DFT results

[DFT (r2SCAN)] carbon substituting for oxygen together with added fluorine near the amorphous Al2O3/amorphous InGaZnO4 interface, a-InGaZnO4 side of interface 2, d = 6.3 Å (remark: one site in one model; the glass itself may hold the carrier; includes a wider rearrangement of the stack; its depth differs with its charge; the same calculation in HSE06 missed its lab check): transition level above valence band of amorphous InGaZnO4 (+5/+3) = 1.22 eV
[TASK] Ga_i near the amorphous SiO2/amorphous InGaZnO4 interface, model 2, 0.9 Å into amorphous InGaZnO4 from interface 2, bonded to 5 O at charge +3 and to 3 O + 1 Si at charge +1 (remark: one site in one model; one charge is only metastable; the glass itself may hold the carrier; includes a wider rearrangement of the stack; not converged with the cell's size; its depth differs with its charge; the same calculation in HSE06 missed its lab check): transition level above valence band of amorphous InGaZnO4 (+2/+1) = -0.41 eV